Calculated properties

crystal, space group, case, functional, remark, result
Li3NbO4, "I-43m, #217", "manganese replacing lithium, substituted fraction x = 1/12", PBEsol+DMFT, -, largest lasting moment of a d shell in the paramagnet 4.649 μB; largest instantaneous moment of a d shell 4.690 μB
La2Nb2O5S2, "I4/mmm, #139", "nitrogen replacing oxygen (4-fold site), doped with 10% nitrogen", PBEsol+DMFT, -, largest lasting moment of a d shell in the paramagnet 0.289 μB; largest instantaneous moment of a d shell 1.490 μB
ScNbC2, P63/mmc, "(11-20) surface, 4.8 Å film", PBEsol+DMFT, -, largest lasting moment of a d shell in the paramagnet 0.154 μB; largest instantaneous moment of a d shell 1.687 μB; mass enhancement of the quasiparticles 1.057
(110) Ti4FeZn surface, "P4/mmm, #123", thickness t = 6.2 Å, PBEsol+DMFT, -, largest lasting moment of a d shell in the paramagnet 0.728 μB; largest instantaneous moment of a d shell 1.841 μB; mass enhancement of the quasiparticles 1.466
(11-20) AuCrTe2 surface, "R-3m, #166", thickness t = 9.9 Å, PBEsol+DMFT, -, largest lasting moment of a d shell in the paramagnet 3.982 μB; largest instantaneous moment of a d shell 4.118 μB
MnPd5, C2/m, -, PBEsol+DMFT, not the ground state, largest lasting moment of a d shell in the paramagnet 4.148 μB; largest instantaneous moment of a d shell 4.218 μB
TaCo2Ni, "P4/mmm, #123", "neutral tantalum vacancy defect, 32 atoms per supercell", PBEsol+DMFT, -, largest lasting moment of a d shell in the paramagnet 0.439 μB; largest instantaneous moment of a d shell 1.494 μB
Zr4MoIr3, I4/mmm, -, PBEsol+DMFT, -, largest lasting moment of a d shell in the paramagnet 0.052 μB; largest instantaneous moment of a d shell 1.659 μB
L12 CoPt3, -, "cadmium replacing platinum, substituted fraction x = 1/24", PBEsol+DMFT, -, largest lasting moment of a d shell in the paramagnet 1.651 μB; largest instantaneous moment of a d shell 1.926 μB
Hf4MnFe3, "P4/mmm, #123", -, PBEsol+DMFT, -, largest lasting moment of a d shell in the paramagnet 0.529 μB; largest instantaneous moment of a d shell 1.897 μB
MnCo2Ge, "Fm-3m, #225", "gallium replacing manganese, substituted fraction x = 1/8", PBEsol+DMFT, -, largest lasting moment of a d shell in the paramagnet 3.372 μB; largest instantaneous moment of a d shell 3.557 μB
V2CdCl6, "C2/m, #12", "two-dimensional crystal, layer number N = 1", PBEsol+DMFT, not the ground state, largest lasting moment of a d shell in the paramagnet 2.972 μB; largest instantaneous moment of a d shell 3.047 μB